Calculated properties

full-Heusler ScCo$_{2}$Ge / r2SCAN meta-GGA / density 7.43 g/cm³ / energy above competing phases 100 meV/atom / cohesive energy 4.75 eV/atom / states at Fermi level 0.23 per eV per atom
Li$_{3}$SbS$_{4}$ (space group Cc) / a learned potential, which relaxed it where DFT didn't / volume, as a learned potential alone relaxes it 21.59 Å³ per atom / formation energy, as a learned potential alone relaxes it -0.978 eV per atom / energy above rivals, as a learned potential alone relaxes it 45 meV per atom
Sr$_{2}$PtH$_{6}$ (space group Cmce) / DFT (PBEsol) / volume 12 Å³/atom
MoFeNi$_{6}$ (space group P$\bar{6}$m2) / r2SCAN meta-GGA / volume 11 Å³/atom
K$_{2}$Yb$_{2}$Sb$_{2}$F (space group I4/mmm) / r2SCAN meta-GGA / largest atomic moment 0.33 μB / magnetisation 0.00 T / size of the spin polarisation at Fermi level 0.0 % / lead of parallel spins over the best other order -0.9 meV per magnetic atom
AcHfF$_{7}$ (space group P2$_{1}$/m) / HISS / calculated band gap by HISS 10.66 eV / calculated excess of the least direct gap over the band gap by HISS 0.11 eV
LaNd$_{3}$Fe$_{4}$O$_{12}$ (space group Pm) / r²SCAN linear response, Monte Carlo / Néel temperature by linear response 645 K
Ag$_{2}$V$_{2}$F$_{15}$ (space group P$\bar{1}$) / r²SCAN+U / formation energy -2.2 eV/atom
TlBiSe$_{2}$ (space group P$\bar{3}$m1) / r²SCAN+rVV10 / formation energy -0.4 eV/atom
LiTmTe$_{2}$O$_{6}$ (space group R3) / a learned potential, on a structure that the potential relaxed and DFT didn't / volume by a learned potential, on a structure that it relaxed and DFT didn't 16.05 Å³ per atom / formation energy by a learned potential, on a structure that it relaxed and DFT didn't -2.054 eV per atom / energy above rivals by a learned potential, on a structure that it relaxed and DFT didn't 79 meV per atom
AlB2-type TaB$_{2}$, compare: mixture / PBEsol against the same mixture / energy in PBEsol above the mixture of its competing phases 33 meV per atom
Ag2ReO4 (space group P3m1) / DFT (PBEsol) / volume 18 Å³/atom